DFT results

crystal & symmetry & case & functional & remark & result \\
\hline
monoclinic zirconia & - & yttrium-on-zirconium substitution complexed with a silicon-on-zirconium substitution (Y_{Zr}–Si_{Zr}), charge -1, atom: Y with 7 O at 2.14 to 2.39 Å, part of the defect & r²SCAN & - & net Bader charge on Y in the ground state 2.24 e \\
cubic yttrium oxide & - & vacancy on the yttrium sublattice complexed with a vacancy on the oxygen sublattice (V_{Y}–V_{O}), net charge -3, on the yttrium lattice site with 6 Y–O bonds of 2.28 Å & r²SCAN & the vacancy's electrons may be shared out unevenly & q_Bader(Y) for one atom 3.5 Å from the defect center 2.19 e; q_Bader(O) for one atom 3.6 Å from the defect center -1.50 e; q_Bader(O) for one atom 3.7 Å from the defect center -1.48 e; q_Bader(Y) for one atom 3.7 Å from the defect center 2.19 e; Bader charge of one O atom 3.8 Å from the defect center (lower value of the 2 types at that distance) -1.49 e; O QTAIM charge (single atom, 3.8 Å from the defect centre, higher-valued of 2 site types there) -1.42 e \\
single Y atom on free-standing monolayer 1H-MoTe₂ with one Te of the top layer substituted by O & - & adsorbed from above & r2SCAN+rVV10 & - & net atomic charge of Y from Bader analysis 1.74 e; Hirshfeld magnetic moment of Y 0.08 μB; total magnetisation 1 μB; shortest Y–O distance d_min 2.04 Å; shortest Y–Te distance d_min 2.92 Å; shortest Y–Mo distance d_min 2.93 Å \\
Y_i in a-SiBCN:H (8% H) & - & charge state +1, ground-state site in each structural model, averaged over models & r²SCAN & the glass is a bond-switching model; the guest binds to a flaw of the glass in some cells & net atomic charge of Y from Bader analysis 2.11 e; total magnetisation 0.0 μB \\
IrAl & #221 & vacancy-mediated yttrium diffusion, substituting for Al, as a complex with a vacant Al site & r²SCAN & - & net atomic charge of Y from Bader analysis, lowest-energy state 1.59 e; local magnetic moment on Y in the most stable configuration 0 μB; defect-induced volume change upon relaxation, lowest-energy state 5.2 Å3; shortest Y-Ir distance in the lowest-energy state 2.71 Å; shortest Y-Al distance in the lowest-energy state 3.01 Å \\
ordered Hf₀.₅Zr₀.₅O₂ & #7 & yttrium-on-zirconium substitution complexed with a titanium-on-hafnium substitution (Y_{Zr}–Ti_{Hf}), polar orthorhombic phase, Hf and Zr in alternate (001) planes, charge -1, atom: Y with 8 O at 2.18 to 3.04 Å, part of the defect & r²SCAN & - & net Bader charge on Y in the ground state 2.24 e \\
single Y atom on free-standing monolayer 1H-MoSe₂ with one Se of the top layer substituted by O & - & adsorption site on approach from below & r2SCAN+rVV10 & - & net atomic charge of Y from Bader analysis 1.31 e; Hirshfeld magnetic moment of Y 0.99 μB; total magnetisation 3 μB; shortest Y–Se distance d_min 2.67 Å; shortest Y–Mo distance d_min 3.45 Å \\
Ta & Im-3m & Y migration by the vacancy mechanism, on Ta's site, paired with a vacancy of Ta & r²SCAN & - & net atomic charge of Y from Bader analysis, lowest-energy state 1.14 e; local magnetic moment on Y in the most stable configuration 0 μB; defect-induced volume change upon relaxation, lowest-energy state -0.2 Å3; shortest Y-Ta distance in the lowest-energy state 2.87 Å \\
monoclinic hafnium oxide & #14 & yttrium-on-hafnium substitution complexed with a scandium-on-hafnium substitution (Y_{Hf}–Sc_{Hf}), charge 0, atom: Y with 7 O at 2.17 to 2.36 Å, part of the defect & r²SCAN & - & net Bader charge on Y in the ground state 2.24 e \\
OsAl & Pm-3m & Y migration by the vacancy mechanism, on Os's site, paired with a vacancy of Os & r²SCAN & - & net atomic charge of Y from Bader analysis, lowest-energy state 1.37 e; local magnetic moment on Y in the most stable configuration 0 μB; defect-induced volume change upon relaxation, lowest-energy state 13.0 Å3; shortest Y-Al distance in the lowest-energy state 2.80 Å; shortest Y-Os distance in the lowest-energy state 2.94 Å \\